DFT results

When triclinic BeCdSn$_4$Zn$_2$Te$_8$ (space group P-1, #2) is calculated with PET-OMAD-S (machine-learned potential) (remark: doubtful: the cell and its end members may not have kept one structure), the ΔH$_{mix}$ relative to CdSn$_2$ZnTe$_4$ (C2/m) and BeSn$_2$ZnTe$_4$ (C2/m) is 6.088 meV atom⁻¹.